Computed values

HCOOH* → CHOH* + O* step on the (0001) facet of Ru precovered with 1.3 COD per nm², 1.59 nm² cell, cod: 1,5-cyclooctadiene; rev-vdW-DF2 (remark: this method missed its lab check on clean surfaces' barriers); forward activation barrier from the adsorbed reactant: 0.60 eV
decomposition of CH3CH2I* into C2H5* and I* over Ir(111) with MeCp preadsorbed at 1.9 × 10¹⁴ cm⁻², cell cross-section 1.61 nm^2; r2SCAN+rVV10//rev-vdW-DF2 (remark: the same calculation in rev-vdW-DF2 missed its lab check on clean surfaces' barriers; further bonds break past the saddle); forward activation barrier from the adsorbed reactant: 0.40 eV; reverse barrier height, Eb,rev, from products at infinite separation on the surface: 1.80 eV
the reaction NiCp(NO)* → Ni(Cp)* + NO* on Ni/Si-terminated NiSi(111) precovered with 5.2 CH3 per nm², 1.16 nm² cell; rev-vdW-DF2 (remark: this method missed its lab check on clean surfaces' barriers; the layer rearranges into a higher form than its reference, and a lower one may exist; an adsorbed state may be short-lived); forward activation barrier from the adsorbed reactant: 0.38 eV
reaction Si3H8* → SiH3SiH2* + SiH3* on Si-terminated C54-TiSi2(111) precovered with 1.7 C6H6 per nm², cell cross-section 1.82 nm^2; r2SCAN+rVV10//rev-vdW-DF2 (remark: the same calculation in rev-vdW-DF2 missed its lab check on clean surfaces' barriers; a pose with a barely broken bond is lower; an adsorbed state may be short-lived; it may split as it lands); forward activation barrier from the adsorbed reactant: 0.60 eV
elementary step HfNF3* → HfNF2* + F* at the Hf/N-terminated (100) surface of HfN; rev-vdW-DF2 (remark: this method missed its lab check); forward activation barrier from the adsorbed reactant: 1.23 eV
reaction Al(dmap)(CH3)2* → Al(CH3)2* + dmap* on Ni(111), dmap: 1-dimethylamino-2-propoxide; r2SCAN+rVV10//rev-vdW-DF2 (remark: the same calculation in rev-vdW-DF2 missed its lab check; a pose with a barely broken bond is lower; only an estimate, as no saddle converged; further bonds break past the saddle); forward activation barrier from the adsorbed reactant: 1.04 eV
reaction Si2H6* → 2 SiH3* on Si-terminated CoSi2(111) precovered with 3.4 acac per nm², 1.49 nm² cell, acac: acetylacetonate; optB88-vdW//rev-vdW-DF2 (remark: the same calculation in rev-vdW-DF2 missed its lab check on clean surfaces' barriers; the layer has a lower arrangement that the search missed; the barrier may be too high, as the path starts above the reactants' lowest state; the surface itself rearranges; the layer rearranges into a higher form than its reference, and a lower one may exist; the barrier may be too low, as DFT didn't follow the whole path); forward activation barrier from the adsorbed reactant: 1.67 eV; energy of the activated complex relative to the reactant in the gas phase: 1.29 eV
elementary step Al(CH3)3I* → Al(CH3)2I* + CH3* over Al/Cu-terminated CuAl2(101) (θ phase); RPBE//rev-vdW-DF2; forward activation barrier from the adsorbed reactant: 0.70 eV
surface step Mo(PF3)6* → Mo(PF3)5* + PF3* on Si-terminated tetragonal MoSi2(112) with a preadsorbed Cl coverage of 2.4 nm⁻², cell cross-section 1.65 nm^2; optB88-vdW//rev-vdW-DF2 (remark: the same calculation in rev-vdW-DF2 missed its lab check on clean surfaces' barriers); forward activation barrier from the adsorbed reactant: 1.48 eV; energy of the activated complex relative to the reactant in the gas phase: 0.59 eV; coverage-induced shift of the transition-state energy from its clean-surface value, both relative to the gas phase: 0.08 eV
the reaction AlH(acac)* → Al(acac)* + H* on Al-terminated Ni2Al3(10-11), acac: acetylacetonate; RPBE//rev-vdW-DF2 (remark: an earlier saddle may be higher); forward activation barrier from the adsorbed reactant: 0.67 eV
the reaction CO* → C* + O* on Si-terminated NiSi2(111) precovered with 15.6 Si per nm², 1.15 nm² cell; RPBE//rev-vdW-DF2 (remark: the barrier may be too high, as the path starts above the reactants' lowest state; the surface itself rearranges); forward activation barrier from the adsorbed reactant: 1.55 eV; energy of the activated complex relative to the reactant in the gas phase: 1.65 eV
surface decomposition of CH2C(CH2)NH2* to CH2C(CH2)NH* + H* on the Al termination of NiAl(100); RPBE//rev-vdW-DF2; forward activation barrier from the adsorbed reactant: 1.08 eV
reaction Rh(EtCp)(CO)2* → Rh(CO)2* + (EtCp)* on Rh(111) precovered with 10.2 H per nm², cell cross-section 1.57 nm^2; RPBE//rev-vdW-DF2 (remark: DFT didn't follow the whole path); forward activation barrier from the adsorbed reactant: 1.08 eV; energy of the activated complex relative to the reactant in the gas phase: -0.01 eV; coverage-induced shift of the transition-state energy from its clean-surface value, both relative to the gas phase: 0.47 eV
the reaction SiH2Cl2* → SiHCl2* + H* on Si-terminated IrSi(011) (axes b < a < c) precovered with 8.9 Cl per nm², 1.57 nm² cell; optB88-vdW//rev-vdW-DF2 (remark: the same calculation in rev-vdW-DF2 missed its lab check on clean surfaces' barriers); forward activation barrier from the adsorbed reactant: 1.13 eV; energy of the activated complex relative to the reactant in the gas phase: 0.70 eV; coverage-induced shift of the transition-state energy from its clean-surface value, both relative to the gas phase: 1.09 eV
reaction Mo(N(CH3)2)4* → Mo(CH3NCH2)(N(CH3)2)3* + H* on Mo(110) precovered with 9.1 CO per nm², cell cross-section 1.75 nm^2; rev-vdW-DF2 (remark: this method missed its lab check on clean surfaces' barriers); forward activation barrier from the adsorbed reactant: 0.34 eV
elementary step CoCl2* → CoCl* + Cl* over Al/Co-terminated CoAl(110) with 14.3 Al adatoms per nm², cell cross-section 0.91 nm^2; optB88-vdW//rev-vdW-DF2 (remark: the same calculation in rev-vdW-DF2 missed its lab check on clean surfaces' barriers; an adsorbed state may be short-lived; it may split as it lands); forward activation barrier from the adsorbed reactant: 0.21 eV
reaction Si2H6* → 2 SiH3* on Si-terminated PtSi(011) (axes b < a < c) precovered with 3.8 CH2CHCH2 per nm², cell cross-section 1.58 nm^2; r2SCAN+rVV10//rev-vdW-DF2 (remark: the same calculation in rev-vdW-DF2 missed its lab check on clean surfaces' barriers; the barrier may be too high, as the path starts above the reactants' lowest state); forward activation barrier from the adsorbed reactant: 1.27 eV; reverse barrier height, Eb,rev, from products at infinite separation on the surface: 2.04 eV; energy of the activated complex relative to the reactant in the gas phase: 0.89 eV; coverage-induced shift of the transition-state energy from its clean-surface value, both relative to the gas phase: 0.78 eV
reaction Al(N(CH3)2)2(Cp)* → Al(N(CH3)2)(Cp)* + N(CH3)2* on Al/Cu-terminated η2-CuAl(001) (axes b < c < a); r2SCAN+rVV10//rev-vdW-DF2 (remark: the same calculation in rev-vdW-DF2 missed its lab check; an adsorbate's ring lies on the surface, and has nearly left its metal); forward activation barrier from the adsorbed reactant: 0.75 eV
reaction H2* → 2 H* on Cl-precovered (9.6 nm⁻²), Si-terminated tetragonal WSi2(112), cell cross-section 1.24 nm^2; optB88-vdW//rev-vdW-DF2 (remark: the same calculation in rev-vdW-DF2 missed its lab check on clean surfaces' barriers; a stray imaginary mode, so a lower structure may lie near; the surface itself rearranges; the layer rearranges into a lower form than its reference; the barrier may be far too high, as the path may not begin at the reactant's lowest pose; the saddle has no imaginary mode on a rigid slab; counts from the reactant's rearranged layer; the search may have missed a lower arrangement of the layer; may include a further rebuilding of the surface; DFT didn't follow the whole path); forward activation barrier from the adsorbed reactant: 0.70 eV
elementary step RuF4* → RuF3* + F* at the Al/Ru-terminated (110) surface of RuAl; RPBE//rev-vdW-DF2; forward activation barrier from the adsorbed reactant: 0.46 eV
the reaction SiCl2F2* → SiCl2F* + F* on Si-terminated ZrSi2(021) (axes c < a < b); r2SCAN+rVV10//rev-vdW-DF2 (remark: the same calculation in rev-vdW-DF2 missed its lab check; DFT didn't follow the whole path); forward activation barrier from the adsorbed reactant: 0.57 eV; energy of the activated complex relative to the reactant in the gas phase: 0.24 eV
reaction Si2H6* → 2 SiH3* on Co/Si-terminated CoSi(100) precovered with 13.7 Si per nm², cell cross-section 1.17 nm^2; rev-vdW-DF2 (remark: this method missed its lab check on clean surfaces' barriers); forward activation barrier from the adsorbed reactant: 0.95 eV; reverse barrier height, Eb,rev, from products at infinite separation on the surface: 2.21 eV; energy of the activated complex relative to the reactant in the gas phase: 0.54 eV
reaction Ta(cyclo[CCHCHCHCH])(Cp)* → Ta(Cp)* + cyclo[CCHCHCHCH]* on N-terminated ε-TaN(10-11); rev-vdW-DF2 (remark: this method missed its lab check; an adsorbate's ring lies on the surface, and has nearly left its metal; a much lower path may exist); forward activation barrier from the adsorbed reactant: 1.69 eV
H2O(ads) → OH(ads) + H(ads) on RhSi(011) (MnP structure, b < a < c), Si termination, Si precoverage 12.6 nm⁻², cell cross-section 1.58 nm^2; r2SCAN+rVV10//rev-vdW-DF2 (remark: the same calculation in rev-vdW-DF2 missed its lab check on clean surfaces' barriers; the surface itself rearranges; the layer rearranges into a higher form than its reference, and a lower one may exist; the search may have missed a lower arrangement of the layer); forward activation barrier from the adsorbed reactant: 0.17 eV; reverse barrier height, Eb,rev, from products at infinite separation on the surface: 1.35 eV; energy of the activated complex relative to the reactant in the gas phase: -0.44 eV; coverage-induced shift of the transition-state energy from its clean-surface value, both relative to the gas phase: 0.02 eV